DFT results

[r2SCAN] V3CuN (Pm-3m) (remark: without LO-TO splitting): highest zone-center phonon frequency = 762 cm⁻¹
[HSE06] AlBP2 (P-4m2), +0.5% biaxial strain in the (001) plane: calculated smallest direct gap = 1.571 eV
[PET-OMat-S (machine-learned potential)] ZnHfN₂ (No. 122): formation energy = -0.98 eV per atom
[r2SCANh] YAgS₂ (No. 5): calculated smallest direct gap = 3.239 eV